At the r2SCAN+rVV10 level, C19H13IN2O2 [P2_1] shows a mean Bader charge (C) of 0.21 e, a mean Bader charge (H) of 0.07 e, a mean Bader charge (O) of -1.23 e, a mean Bader charge (N) of -1.29 e and a mean Bader charge (I) of 0.18 e.